Calculated properties

compound  symmetry  system  method  result
HgZn₃S₂Se₂  Cm  +1.5% uniaxial strain along [100]  r2SCAN  a 27.45 Å; unit-cell parameter b 3.958 Å; c-axis lattice parameter 6.950 Å; mass density 5.645 g/cm^3; mean nearest-neighbour (NN) spacing 2.404 Å; shortest Hg–neighbor distance in the first coordination shell 2.522 Å
SmCo₄C  P6/mmm  -  PBE  a 5.051 Å; c-axis lattice parameter 6.686 Å
NbSnSe₂Te₂  P2/m  -1.5% biaxial strain in the (001) plane  PBE+D3(BJ)  a 6.025 Å; unit-cell parameter b 3.619 Å; c-axis lattice parameter 7.113 Å; mass density 6.689 g/cm^3; mean nearest-neighbour (NN) spacing 2.683 Å; shortest Te–neighbor distance in the first coordination shell 2.800 Å
Sr₂FePtO₆  P4/mmm  -  PBE  a 3.978 Å; c-axis lattice parameter 7.842 Å; mass density 6.987 g/cm^3; mean nearest-neighbour (NN) spacing 2.111 Å
Sm₂Cr₃Sn₄  Cmce  -  PBE  a 6.244 Å; unit-cell parameter b 15.99 Å; c-axis lattice parameter 8.197 Å
BaSr₂Mn₂O₇  I4/mmm  -  PBE+U  a 3.941 Å; c-axis lattice parameter 20.43 Å
SnHgSeTe  Pmm2  +3% uniaxial strain along [010]  r2SCAN  a 4.419 Å; unit-cell parameter b 5.943 Å; c-axis lattice parameter 4.480 Å; mass density 7.423 g/cm^3; mean nearest-neighbour (NN) spacing 2.857 Å; maximum first-shell bond length around selenium 2.971 Å
ThPd₂Si₂  I4/mmm  +1.6% biaxial strain in the (001) plane  r2SCAN  a 4.286 Å; c-axis lattice parameter 9.850 Å; mass density 9.194 g/cm^3; mean nearest-neighbour (NN) spacing 2.596 Å; shortest Si–neighbor distance in the first coordination shell 2.369 Å; maximum first-shell bond length around silicon 2.495 Å